Calculated properties

| compound | case | theory | remark | ⁷¹Ga quadrupole coupling C_Q (eQV_zz/h) [MHz] | η (EFG) |
|---|---|---|---|---|---|
| low-density a-InGaZnO4 (ρ = 5.53 g/cm³) | Ga atom (neighbours O at 1.82, 1.84, 1.85 and 1.99 Å; nearest metal Zn at 3.13 Å; 2.27 Å from the defect) at an O vacancy (charge +2; the missing O was bonded to 1 Ga and 2 Zn; nearest metals Zn at 2.2 Å, Ga at 2.3 Å, Zn at 2.5 Å, Zn at 3.1 Å and Ga at 3.7 Å) | LAK on r2SCAN geometries | such values missed their lab check; a learned potential made the glass | 29.5 | 0.49 |